Simulation summary

Formula & Symmetry & System & Functional & Remark & Result \\
\hline
TiGaAl2 & P4/mmm & - & r²SCAN & - & ρ 4.66 g/cm^3; E_compound − E_competing phases 48 meV atom⁻¹; cohesive energy E_c 4.07 eV/atom; DOS at E_F 0.56 per eV per atom \\
tetragonal Y4SiSe3 & I4/mmm, #139 & - & r²SCAN & - & charge-current spin polarization P_j (majority spin positive) 0.00 %; lowest intraband plasma frequency over all polarization directions 3.53 eV; plasma frequency maximized over polarization directions 4.60 eV; ρ_0λ 19.8 10⁻¹⁶ Ω m²; (ρλ)_min (best transport axis) 17.4 10⁻¹⁶ Ω m²; ρ × λ (worst-case axis) 27.1 10⁻¹⁶ Ω m² \\
orthorhombic ordered In0.5Ga0.5PS4 & P222, #16 & - & r2SCAN+rVV10 & - & magnetic moment 0.00 μ_B/atom \\
LuWO4 & P2/c & - & r2SCAN+U+rVV10 & - & shear modulus 78 GPa; Young's modulus (Y) 204 GPa \\
CaTb2S4 & Fd-3m & - & r²SCAN & 4f moments left out & magnetic moment 0.00 μ_B/atom \\
hexagonal Sm3CuSiS7 & P63, #173 & - & r2SCAN+rVV10 & - & shear modulus 42 GPa; Young's modulus (Y) 106 GPa \\
monoclinic Hg2InBi5 & Cm, #8 & - & r2SCAN+rVV10 & - & mean atomic volume 30.1 Å³/atom \\
Cu6Zn2Ge & P-1 & (122) surface & GGA-PBEsol & - & γ_surf 1.29 J m⁻² \\